First-principles data

crystal, case, method, remark, "work function change upon adsorption, ΔΦ [eV]", highest unscaled harmonic adsorbate frequency ω_max [cm⁻¹]
TiCl adsorbed on Al-terminated Al3Ti(110) precovered with 10.7 C per nm², 1.4 nm² cell, rev-vdW-DF2, the surface itself rearranges; an adsorbed state may be short-lived; the layer has a lower arrangement that the search missed; may include a further rebuilding of the surface, -0.05, 313